DFT results

r²SCAN gives Li8AuIn2 (space group R-3m) an enthalpy of formation of -0.34 eV/atom.

r²SCAN predicts that Ca2PdSn2 (space group P4/mbm) has an enthalpy of formation of -0.72 eV/atom.

r²SCAN gives monoclinic Ca3Cu2In3 (space group C2/m) an enthalpy of formation of -0.39 eV/atom.

r²SCAN gives tetragonal Cs2TlMg2F7 (space group I4/mmm) an enthalpy of formation of -3.23 eV/atom.